PrAgO3 [R-3c] was studied in SevenNet-0 (machine-learned potential) (remark: without LO-TO splitting), where its highest phonon wavenumber at q = 0 (without LO–TO splitting) equals 500 1/cm.